Simulation summary

PET-OMat-S (machine-learned potential) predicts that tetragonal Co2NCl (P-4m2) has a lowest zone-center optical phonon frequency (negative if imaginary) of 115.4 cm⁻¹.